First-principles data

PBEsol on r2SCAN+rVV10 geometries gives a perovskite SrTiO₃/SrHfO₃ (111) superlattice (1 and 1 cation planes in turn, stress-free, space group P21/c, pseudocubic axes a ≤ b ≤ c) (remark: not checked against measurements) a ⟨Z*aa⟩ of Sr of 2.49 e, an average Born effective charge of Sr along the b axis of 2.55 e, an average c-axis Born charge of strontium of 2.55 e, a ⟨Z*aa⟩ of Hf of 6.40 e, an average Born effective charge of Hf along the b axis of 6.39 e and an average c-axis Born charge of hafnium of 6.39 e.

scalar-relativistic Hartree-Fock predicts that a pair of neutral Rb and Ta atoms in vacuum (lowest electronic state found, head-on collision, by centre-of-mass energy) (remark: not checked against measurements) has a distance of closest approach at 300 eV of 0.939 Å, a distance of closest approach at 1000 eV of 0.688 Å and a distance of closest approach at 3000 eV of 0.509 Å.